First-principles data

According to HISS, the (100) surface of Ca3Y (P4/nmm) (9.4 Å film) (remark: doubtful: it includes the strain energy of another functional's geometry) has a specific surface energy of 0.63 J/m^2. At the DFT (PBEsol) level, a (010) slab of Y2ScZr3N6 (C2/m) (4.9 Å film) shows a specific surface energy of 2.71 J/m^2.